Calculated properties

r²SCAN run on S solute at the (11-22)[1-100] symmetrical tilt grain boundary in hcp Ru, most stable site, solute coverage of 1 atom per 0.95 nm² finished: distance from the S solute to the nearest Ru atom = 2.33 angstrom, net Bader charge of the S solute = -0.57 e, S solute Voronoi volume = 13.8 Å3